Computed values

r2SCAN on HSE06 geometries predicts that Si incorporated on the Al sublattice paired with a missing N atom (SiAl–VN) in wurtzite AlN [P63mc] (charge +1, spin 1/2, about Cs symmetry, nucleus: Al with 3 N at 1.88 to 1.90 Å, 3.19 Å from the atom with the most spin, mean of 2 alike) (remark: the isotropic part lacks core polarization) has an a_iso(²⁷Al) of 91.6 MHz and an axial part b of the aluminum-27 hyperfine interaction (A∥ = A_iso + 2b) of 8.22 MHz.